triclinic C₉H₁₇NO₂ (space group P1̄) / r2SCAN+rVV10 shifted to the HSE06 gap / onset of direct absorption at 1 per μm 6.97 eV / theoretical onset above band gap 0.38 eV / onset of direct absorption at 10 per μm 7.49 eV / direct absorption at 589 nm 0.00 per μm / efficiency of an ideal solar cell 0.5 μm thick by direct absorption 0.0 %
PrHBr2 (space group R3m) / r2SCAN+rVV10 shifted to the HSE06 gap (remark: 4f levels left out) / onset of direct absorption at 1 per μm 4.62 eV / theoretical onset above band gap 0.00 eV / onset of direct absorption at 10 per μm 4.78 eV / direct absorption at 589 nm 0.00 per μm / efficiency of an ideal solar cell 0.5 μm thick by direct absorption 0.0 %
orthorhombic F₄RbY (space group Cmcm) / r2SCAN shifted to the HSE06 gap / onset of direct absorption at 1 per μm 8.44 eV / theoretical onset above band gap 0.12 eV / onset of direct absorption at 10 per μm 10.03 eV / direct absorption at 589 nm 0.00 per μm / efficiency of an ideal solar cell 0.5 μm thick by direct absorption 0.0 %
Gd(OH)3 (space group P63/m) / r2SCAN shifted to the HSE06 gap / onset of direct absorption at 1 per μm 5.51 eV / theoretical onset above band gap 0.06 eV / onset of direct absorption at 10 per μm 6.35 eV / direct absorption at 589 nm 0.00 per μm / efficiency of an ideal solar cell 0.5 μm thick by direct absorption 0.0 %
rhombohedral Cl₆CsNaPb₂ (space group R3) / r2SCAN shifted to the HSE06 gap+SOC / onset of direct absorption at 1 per μm 2.77 eV / theoretical onset above band gap 0.07 eV / onset of direct absorption at 10 per μm 3.60 eV / direct absorption at 589 nm 0.00 per μm / efficiency of an ideal solar cell 0.5 μm thick by direct absorption 6.9 %
Li2TlScCl6 (space group R-3) / r2SCAN+rVV10 shifted to the HSE06 gap / onset of direct absorption at 1 per μm 5.13 eV / theoretical onset above band gap 0.32 eV / onset of direct absorption at 10 per μm 5.19 eV / direct absorption at 589 nm 0.00 per μm / efficiency of an ideal solar cell 0.5 μm thick by direct absorption 0.0 %
monoclinic FLiNaNiO₄P (space group P2₁/c) / r2SCAN+U shifted to the HSE06 gap / onset of direct absorption at 1 per μm 5.95 eV / theoretical onset above band gap 0.20 eV / onset of direct absorption at 10 per μm 6.56 eV / direct absorption at 589 nm 0.00 per μm / efficiency of an ideal solar cell 0.5 μm thick by direct absorption 0.0 %
triclinic Al₂BaGeS₆ (space group P1) / r2SCAN shifted to the HSE06 gap / onset of direct absorption at 1 per μm 4.01 eV / theoretical onset above band gap 0.13 eV / onset of direct absorption at 10 per μm 4.22 eV / direct absorption at 589 nm 0.00 per μm / efficiency of an ideal solar cell 0.5 μm thick by direct absorption 0.0 %
orthorhombic Cl₄F₃Mn₂Rb₃ (space group Imm2) / r2SCAN+U shifted to the HSE06 gap / onset of direct absorption at 1 per μm 6.16 eV / theoretical onset above band gap 0.63 eV / onset of direct absorption at 10 per μm 6.65 eV / direct absorption at 589 nm 0.00 per μm / efficiency of an ideal solar cell 0.5 μm thick by direct absorption 0.0 %
orthorhombic tungsten(VI) fluoride / r2SCAN+rVV10 shifted to the HSE06 gap / onset of direct absorption at 1 per μm 7.10 eV / theoretical onset above band gap 0.11 eV / onset of direct absorption at 10 per μm 7.19 eV / direct absorption at 589 nm 0.00 per μm / efficiency of an ideal solar cell 0.5 μm thick by direct absorption 0.0 %
orthorhombic GeNa₂S₄Si (space group Pmn2₁) / r2SCAN shifted to the HSE06 gap / onset of direct absorption at 1 per μm 3.17 eV / theoretical onset above band gap 0.16 eV / onset of direct absorption at 10 per μm 3.17 eV / direct absorption at 589 nm 0.00 per μm / efficiency of an ideal solar cell 0.5 μm thick by direct absorption 2.8 %
trigonal AsCdCl₆Rb (space group P312) / r2SCAN+rVV10 shifted to the HSE06 gap / onset of direct absorption at 1 per μm 4.50 eV / theoretical onset above band gap 0.03 eV / onset of direct absorption at 10 per μm 4.56 eV / direct absorption at 589 nm 0.00 per μm / efficiency of an ideal solar cell 0.5 μm thick by direct absorption 0.0 %
orthorhombic Cl₅In₂MgRb (space group Immm) / r2SCAN+rVV10 shifted to the HSE06 gap / onset of direct absorption at 1 per μm 3.97 eV / theoretical onset above band gap 0.03 eV / onset of direct absorption at 10 per μm 4.54 eV / direct absorption at 589 nm 0.00 per μm / efficiency of an ideal solar cell 0.5 μm thick by direct absorption 0.0 %
orthorhombic Br₄Ce₃O₄Sc (space group Amm2) / r2SCAN+rVV10 shifted to the HSE06 gap / onset of direct absorption at 1 per μm 3.51 eV / theoretical onset above band gap 0.10 eV / onset of direct absorption at 10 per μm 6.73 eV / direct absorption at 589 nm 0.00 per μm / efficiency of an ideal solar cell 0.5 μm thick by direct absorption 0.9 %
monoclinic Na₂NpO₆Sn (space group P2₁/c) / r2SCAN shifted to the HSE06 gap / onset of direct absorption at 1 per μm 4.25 eV / theoretical onset above band gap 0.83 eV / onset of direct absorption at 10 per μm 4.47 eV / direct absorption at 589 nm 0.00 per μm / efficiency of an ideal solar cell 0.5 μm thick by direct absorption 0.0 %
xenotime yttrium(III) phosphate (space group I4₁/amd) / r2SCAN shifted to the HSE06 gap / onset of direct absorption at 1 per μm 8.03 eV / theoretical onset above band gap 0.21 eV / onset of direct absorption at 10 per μm 8.22 eV / direct absorption at 589 nm 0.00 per μm / efficiency of an ideal solar cell 0.5 μm thick by direct absorption 0.0 %
orthorhombic C₄H₈Br₄O₂Sn (space group Pbcn) / r2SCAN+rVV10 shifted to the HSE06 gap / onset of direct absorption at 1 per μm 3.39 eV / theoretical onset above band gap 0.15 eV / onset of direct absorption at 10 per μm 3.90 eV / direct absorption at 589 nm 0.00 per μm / efficiency of an ideal solar cell 0.5 μm thick by direct absorption 1.8 %
NaGaOS (space group Pmc21) / r2SCAN shifted to the HSE06 gap / onset of direct absorption at 1 per μm 4.19 eV / theoretical onset above band gap 0.12 eV / onset of direct absorption at 10 per μm 4.86 eV / direct absorption at 589 nm 0.00 per μm / efficiency of an ideal solar cell 0.5 μm thick by direct absorption 0.0 %
trigonal AcCrO₆Te (space group P312) / r2SCAN+U shifted to the HSE06 gap / onset of direct absorption at 1 per μm 4.64 eV / theoretical onset above band gap 0.54 eV / onset of direct absorption at 10 per μm 5.31 eV / direct absorption at 589 nm 0.00 per μm / efficiency of an ideal solar cell 0.5 μm thick by direct absorption 0.0 %
trigonal BiO₆TiU (space group P3̄1c) / r2SCAN+U shifted to the HSE06 gap / onset of direct absorption at 1 per μm 3.31 eV / theoretical onset above band gap 0.30 eV / onset of direct absorption at 10 per μm 4.30 eV / direct absorption at 589 nm 0.00 per μm / efficiency of an ideal solar cell 0.5 μm thick by direct absorption 1.3 %
monoclinic La₂(HPO₃)₃·H₂O (space group C2/c) / r2SCAN shifted to the HSE06 gap / onset of direct absorption at 1 per μm 7.26 eV / theoretical onset above band gap 0.02 eV / onset of direct absorption at 10 per μm 7.70 eV / direct absorption at 589 nm 0.00 per μm / efficiency of an ideal solar cell 0.5 μm thick by direct absorption 0.0 %
triclinic CuSeO₄·H₂O (space group P1̄) / r2SCAN shifted to the HSE06 gap / onset of direct absorption at 1 per μm 4.39 eV / theoretical onset above band gap 0.10 eV / onset of direct absorption at 10 per μm 4.47 eV / direct absorption at 589 nm 0.00 per μm / efficiency of an ideal solar cell 0.5 μm thick by direct absorption 0.0 %
tetragonal FrLiS (space group P4/nmm) / r2SCAN+rVV10 shifted to the HSE06 gap / onset of direct absorption at 1 per μm 3.29 eV / theoretical onset above band gap 0.05 eV / onset of direct absorption at 10 per μm 3.99 eV / direct absorption at 589 nm 0.00 per μm / efficiency of an ideal solar cell 0.5 μm thick by direct absorption 2.3 %
SrGa2Sb2O7 (space group R32) / r2SCAN shifted to the HSE06 gap / onset of direct absorption at 1 per μm 4.59 eV / theoretical onset above band gap 0.27 eV / onset of direct absorption at 10 per μm 4.60 eV / direct absorption at 589 nm 0.00 per μm / efficiency of an ideal solar cell 0.5 μm thick by direct absorption 0.0 %
monoclinic C₁₃H₂₁NO₄S (space group C2) / r2SCAN+rVV10 shifted to the HSE06 gap / onset of direct absorption at 1 per μm 6.89 eV / theoretical onset above band gap 0.35 eV / onset of direct absorption at 10 per μm 8.31 eV / direct absorption at 589 nm 0.00 per μm / efficiency of an ideal solar cell 0.5 μm thick by direct absorption 0.0 %
CdGe5Br12 (space group C2/m) / r2SCAN+rVV10 shifted to the HSE06 gap / onset of direct absorption at 1 per μm 3.39 eV / theoretical onset above band gap 0.34 eV / onset of direct absorption at 10 per μm 3.79 eV / direct absorption at 589 nm 0.00 per μm / efficiency of an ideal solar cell 0.5 μm thick by direct absorption 2.4 %
monoclinic CrH₂P₃O₁₀·2H₂O (space group P2/c) / r2SCAN+U+rVV10 shifted to the HSE06 gap / onset of direct absorption at 1 per μm 5.56 eV / theoretical onset above band gap 0.16 eV / onset of direct absorption at 10 per μm 7.09 eV / direct absorption at 589 nm 0.00 per μm / efficiency of an ideal solar cell 0.5 μm thick by direct absorption 0.0 %
monoclinic C₃Cs₄O₁₁U (space group C2/c) / r2SCAN shifted to the HSE06 gap / onset of direct absorption at 1 per μm 4.18 eV / theoretical onset above band gap 0.00 eV / onset of direct absorption at 10 per μm 4.95 eV / direct absorption at 589 nm 0.00 per μm / efficiency of an ideal solar cell 0.5 μm thick by direct absorption 0.0 %
Cs2SiSeS2 (space group C2/m) / r2SCAN+rVV10 shifted to the HSE06 gap / onset of direct absorption at 1 per μm 4.08 eV / theoretical onset above band gap 0.36 eV / onset of direct absorption at 10 per μm 4.44 eV / direct absorption at 589 nm 0.00 per μm / efficiency of an ideal solar cell 0.5 μm thick by direct absorption 0.0 %
tetragonal CaClCsI₂ (space group P4/mmm) / r2SCAN+rVV10 shifted to the HSE06 gap / onset of direct absorption at 1 per μm 5.29 eV / theoretical onset above band gap 0.31 eV / onset of direct absorption at 10 per μm 5.72 eV / direct absorption at 589 nm 0.00 per μm / efficiency of an ideal solar cell 0.5 μm thick by direct absorption 0.0 %
monoclinic AlInLa₂O₆ (space group P2₁/c) / r2SCAN shifted to the HSE06 gap / onset of direct absorption at 1 per μm 5.97 eV / theoretical onset above band gap 0.25 eV / onset of direct absorption at 10 per μm 6.30 eV / direct absorption at 589 nm 0.00 per μm / efficiency of an ideal solar cell 0.5 μm thick by direct absorption 0.0 %
tetragonal zinc(II) bromide (space group I4₁/acd) / r2SCAN+rVV10 shifted to the HSE06 gap / onset of direct absorption at 1 per μm 4.54 eV / theoretical onset above band gap 0.02 eV / onset of direct absorption at 10 per μm 5.32 eV / direct absorption at 589 nm 0.00 per μm / efficiency of an ideal solar cell 0.5 μm thick by direct absorption 0.0 %